CaCu$_{6}$O$_{8}$ [Fm$\bar{3}$m, cubic], substitutional nitrogen on the oxygen site, 1 of 32 replaced by vdW-DF2 → near-Fermi-level density of states (DOS, window half-width ≈ 0.4 eV) 0.514 states/eV per atom
Sc$_{3}$SeS$_{2}$ [Immm, orthorhombic], neutral selenium-site vacancy, supercell size: 30 atoms by WC → near-Fermi-level density of states (DOS, window half-width ≈ 0.4 eV) 0.590 states/eV per atom
Ca$_{3}$In$_{12}$Sn [P4/mmm, tetragonal] by HISS → near-Fermi-level density of states (DOS, window half-width ≈ 0.4 eV) 0.405 states/eV per atom
La2MnPt3As4 [P-4m2], neutral La vacancy, 30-atom cell by DFT (PBEsol) (remark: not the ground state) → near-Fermi-level density of states (DOS, window half-width ≈ 0.4 eV) 0.442 states/eV per atom, spin polarization near E$_{F}$ -16.78 %, total spin magnetic moment of the cell 11.69 μB, largest single-site spin moment (m$_{max}$) 3.586 μB
HfZr$_{3}$C$_{2}$N$_{2}$ [Pmm2, orthorhombic] by DFT (r2SCAN) → near-Fermi-level density of states (DOS, window half-width ≈ 0.4 eV) 0.225 states/eV per atom
YZnGa$_{2}$ [P4/mmm, tetragonal] by DFT (r2SCAN) → near-Fermi-level density of states (DOS, window half-width ≈ 0.4 eV) 0.319 states/eV per atom
Cu$_{2}$SiTe$_{4}$ [P$\bar{4}$2m, tetragonal], substitutional indium on the copper site, 1 of 8 replaced by DFT (r2SCAN) → near-Fermi-level density of states (DOS, window half-width ≈ 0.4 eV) 0.599 states/eV per atom
TaWMo6 [P4/mmm] by hybrid DFT (HSE06) → near-Fermi-level density of states (DOS, window half-width ≈ 0.4 eV) 0.383 states/eV per atom
Y$_{2}$Pt$_{3}$CuGa$_{4}$ [P$\bar{4}$m2, tetragonal] by DFT (r2SCAN) → near-Fermi-level density of states (DOS, window half-width ≈ 0.4 eV) 0.496 states/eV per atom
Ti$_{5}$Al$_{2}$CN$_{2}$ [R$\bar{3}$m, rhombohedral], substitutional bismuth on the titanium site (next to 6 N), 1 of 20 replaced by r2SCAN+rVV10+SOC → near-Fermi-level density of states (DOS, window half-width ≈ 0.4 eV) 0.441 states/eV per atom
Sr$_{3}$LaFe$_{4}$O$_{12}$ [Im$\bar{3}$m, cubic], neutral nitrogen at an interstitial site, supercell size: 40 atoms by BEEF-vdW (remark: doubtful: a missing or small moment may come from starting with too little spin, or none) → near-Fermi-level density of states (DOS, window half-width ≈ 0.4 eV) 0.387 states/eV per atom, spin polarization near E$_{F}$ -40.68 %, total spin magnetic moment of the cell 27.25 μB
Pd$_{2}$ZnIn [P4/mmm, tetragonal] by GAM → near-Fermi-level density of states (DOS, window half-width ≈ 0.4 eV) 0.375 states/eV per atom
AlB2-type VB$_{2}$, substitutional tellurium on the boron site, 6.25% Te doping by mBEEF → near-Fermi-level density of states (DOS, window half-width ≈ 0.4 eV) 0.555 states/eV per atom
Pt$_{5}$S$_{2}$Se$_{3}$Te$_{5}$ [P3m1, trigonal], substitutional bismuth on the tellurium site (site 4 of 5), 1 of 15 replaced by r2SCAN+D3(BJ) → near-Fermi-level density of states (DOS, window half-width ≈ 0.4 eV) 0.292 states/eV per atom
Pd$_{3}$In [Pm$\bar{3}$m, cubic], substitutional ruthenium on the indium site, 1 of 8 replaced by DFT (r2SCAN) → near-Fermi-level density of states (DOS, window half-width ≈ 0.4 eV) 0.682 states/eV per atom, spin polarization near E$_{F}$ 2.56 %, largest single-site spin moment (m$_{max}$) 2.052 μB
SrCo$_{2}$Ga$_{3}$ [Cmcm, orthorhombic], substitutional iron on the cobalt site, 1 of 8 replaced by DFT (PBEsol) (remark: doubtful: it relaxed to a cell whose proportions differ from the given one's by over 8%) → near-Fermi-level density of states (DOS, window half-width ≈ 0.4 eV) 0.736 states/eV per atom, spin polarization near E$_{F}$ -9.03 %, total spin magnetic moment of the cell 2.203 μB, largest single-site spin moment (m$_{max}$) 1.746 μB